{"formula": "MFM capacitor at V = 0 (film: Pca21 Hf0.5Zr0.5O2 (001), both electrodes: Mo (110))", "case": "8 cation planes thick, ordered alloy, bcc Mo strained to fit the film, abrupt single-domain model, polarization counted from cubic fluorite, with 1/2 O added and 1/2 H added for each outermost cation at its top interface, at the bottom electrode", "xc": "RPBE on r2SCAN+rVV10 geometries", "remark": "the same calculation in r2SCAN+rVV10 missed its lab check; includes any change in the interface's bonding", "change in the electron barrier on polarization switching (pointing away from the electrode minus toward it) [eV]": 0.18}
{"formula": "short-circuited thin-film capacitor of (001)-oriented P4mm BaTiO3 contacted by the RuO2 planes of two SrRuO3(001) electrodes", "case": "17 cation planes thick, ending in BaO, cubic perovskite SrRuO3 strained to fit the film, abrupt single-domain model, with Ca in place of all the outermost cations at its top interface, at the top electrode", "xc": "PBEsol on r2SCAN+rVV10 geometries", "remark": "the same calculation in r2SCAN+rVV10 missed its lab check; sensitive to spin; a band edge may be pinned at the Fermi level; a band edge is near the Fermi level in r2SCAN+rVV10, so carriers may spill into the film; includes any change in the interface's bonding", "change in the electron barrier on polarization switching (pointing away from the electrode minus toward it) [eV]": 0.64}